Computed values

formula  space group  theory  convex hull distance ΔE_hull [meV atom⁻¹]  E_coh per atom [eV/atom]  mass density [g/cm³]  formation energy with SOC [eV/atom]
LiYb4AuO8  No. 65  DFT-r2SCAN  72  5.26  10.08  -2.738